ferric chloride (Imm2, orthorhombic)
functional: HSE06+D3
energy of formation: -1.2 eV per atom
measured: FeCl3 (BiI3 type, R-3): formation enthalpy -95.46 kcal/mol (298 K)

TcTa3Ti (I4mm, tetragonal)
functional: r2SCAN+rVV10
net moment: 0.0 μB per atom